Computed values

formula & system & method & remark & result \\
\hline
pristine α-Al2O3(0001) & surface Al atom (bonded to 3 O, and to S of the adsorbate; 0.3 Å above the adsorbate-free surface's top heavy atom) beside intact adsorbed H2S, coverage 0.73 per nm² & r²SCAN ΔSCF on r²SCAN+rVV10 geometries & its lab check passed, but had no case like this; at best metastable, as a reacted form is lower & core-level Al 2p3/2 binding-energy shift (relative to the substrate's own line) -0.10 eV; initial-state part of the Al 2p3/2 shift (relative to the substrate's own line) -0.37 eV; final-state (screening) part of the Al 2p3/2 shift (relative to the substrate's own line) 0.27 eV \\
NiAl(110) (clean surface) & surface Al atom (bonded to 6 Ni and 4 Al, and to O of the adsorbate; level with the adsorbate-free surface's top heavy atom; one of 2 alike) beside reacted N2O (split into N2 (on Ni) and O (on Al and Ni)), coverage 1.08 per nm² & PBEsol ΔSCF on r²SCAN+rVV10 geometries & its lab check passed, but had no case like this; other products may be lower & core-level Al 2p3/2 binding-energy shift (relative to the substrate's own line) 0.35 eV \\
RuAl(110) (clean surface) & Al atom (bonded to 2 C, and to 2 Ru of the surface) of intact adsorbed AlHMe2, coverage 1.00 per nm² & r²SCAN ΔSCF on r²SCAN+rVV10 geometries & its lab check passed, but had no case like this; partly dissociated, with a bond stretched by over 18%; at best metastable, as a reacted form is lower & core-level Al 2p3/2 binding-energy shift (relative to the substrate's own line) 0.19 eV; initial-state part of the Al 2p3/2 shift (relative to the substrate's own line) -0.14 eV; final-state (screening) part of the Al 2p3/2 shift (relative to the substrate's own line) 0.33 eV \\
amorphous SiO2 surface at a coverage of 4.1 OH per nm² & Al atom (in C4H10AlO; bonded to O and C, and to O of the surface) of reacted AlMe2(OiPr) (split into C4H10AlO (on O) and CH3 (on Si)), coverage 0.69 per nm² & r²SCAN ΔSCF on r²SCAN+rVV10 geometries & not checked against measurements; one small patch, and a learned potential made the glass; the surface is metastable, as it has a lower form; other products may be lower & core-level Al 2p3/2 binding-energy shift (relative to Al bonded to O and 2 C in gaseous AlMe2(OiPr)) 0.85 eV; initial-state part of the Al 2p3/2 shift (relative to Al bonded to O and 2 C in gaseous AlMe2(OiPr)) 1.52 eV; final-state (screening) part of the Al 2p3/2 shift (relative to Al bonded to O and 2 C in gaseous AlMe2(OiPr)) -0.67 eV \\
AlN(10-10) (clean surface) & surface Al atom (bonded to 3 N, and to O of the adsorbate; 0.1 Å above the adsorbate-free surface's top heavy atom; one of 2 alike) beside reacted H2O2 (split into O2 (on Al) and 2 × H (on N)), coverage 1.08 per nm² & r²SCAN ΔSCF on r²SCAN+rVV10 geometries & its lab check passed, but had no case like this; other products may be lower & core-level Al 2p3/2 binding-energy shift (relative to the substrate's own line) 0.26 eV; initial-state part of the Al 2p3/2 shift (relative to the substrate's own line) -0.07 eV; final-state (screening) part of the Al 2p3/2 shift (relative to the substrate's own line) 0.33 eV \\
adsorbate-free (111) surface of CoSi2 with Si/Co/Si as its top three atomic layers & Al atom (bonded to 3 C, and to Si and Co of the surface) of intact adsorbed AlEt3, coverage 0.91 per nm² & PBEsol ΔSCF on r²SCAN+rVV10 geometries & not checked against measurements; at best metastable, as a reacted form is lower & core-level Al 2p3/2 binding-energy shift (relative to Al bonded to 3 C in gaseous AlEt3, after adding the adsorbate-free surface's work function) -1.17 eV \\